First-principles data

With r²SCAN molecular dynamics, we obtain for one impact of a neutral 25 eV Ar atom on β-Si3N4(0001) with 6.0 NH2 and 6.0 NH per nm², after 4.0 exchanges per nm² of NH2 for F (incident along the normal, on a line that passes 1.43 Å from F 0.2 Å below the top and 1.64 Å from H 0.8 Å below the top, slab at 0 K, depths below the host's highest atom, negative above it) (remark: one trajectory, not a mean) a depth of the projectile (at 1.2 fs) of -2.70 Å, a depth of the projectile (at 7.1 fs) of -2.05 Å, a depth of the projectile (at 13 fs) of -1.40 Å, a depth of the projectile (at 19 fs) of -0.78 Å, a depth of the projectile (at 26.9 fs) of -0.10 Å and a depth of the projectile (at 31.4 fs) of 0.18 Å.